1. Zn₄OSe₃(2 2 1) surface in P4̄3m, #215: DFT-r2SCAN specific surface energy 0.45 J m⁻²